{"compound": "Ni_Si at the Σ3 (111)[1-10] STGB in fluorite-structured NiSi2", "system": "antisite coverage of 1 atom per 0.88 nm²", "method": "RPBE", "remark": "not checked against measurements", "segregation energy from a substitutional site in bulk NiSi2 (negative if bound) (most stable site) [eV]": 1.01}